Q: What does r²SCAN give for SrAm3V4O16 in P-4m2?
A: The magnitude of the spin contribution to the americium magnetic moment in the presence of SOC is 4.95 μ_B and the net spin magnetic moment including spin–orbit interaction is 5.47 μB per formula unit.

Q: What does r²SCAN give for Hf2FeIr9 in P4/mmm?
A: The net magnetic moment μ is 0.2 Bohr magnetons per atom.

Task: estimate the r²SCAN result for SrCuP2O7 in P21/c.
Answer: bulk elastic modulus 74 GPa

Task: estimate the r2SCAN+rVV10 result for NbI2Cl5 in I4mm.
Answer: closest Nb–Cl contact distance 2.24 Å and minimum I–I interatomic distance 2.90 Å